BeZn3Se4 in #121; DFT-r2SCAN; rms displacement along one axis at 298 K (Zn): 0.105 Å; rms displacement along one axis at 298 K (Be): 0.102 Å; rms displacement along one axis at 298 K (Se): 0.088 Å
Sr5Br8Cl2 in P4/n; r²SCAN+rVV10; rms displacement along one axis at 298 K (Sr): 0.120 Å; rms displacement along one axis at 298 K (Br): 0.130 Å; rms displacement along one axis at 298 K (Cl): 0.119 Å